Simulation summary

According to r²SCAN+rVV10, a gain peak (mostly the symmetric B-H stretch of BH2 bonded to Si) in the infrared difference spectrum (after less before, reacting groups only, field normal to the surface, 20 cm-1 line width) of the step BH3(g) → BH2* + H* (at two neighbouring top atoms (bare Si and bare Si)) on otherwise H-covered Si(111) (1.2 nm² cell) (remark: the product may have lower forms) has a wave number (harmonic) of 2560 cm^-1.
According to rev-vdW-DF2, the band of the antisymmetric Zr-F stretch of F bonded to three Zr (mixed with the Zr-F stretch of F bonded to two Zr; one mode per cell) on fluorinated monoclinic ZrO2(-111), with 18.0 F per nm² (cell area 1.3 nm²) (remark: such values missed their lab check in r2SCAN+rVV10) has a wave number (harmonic) of 504 cm^-1.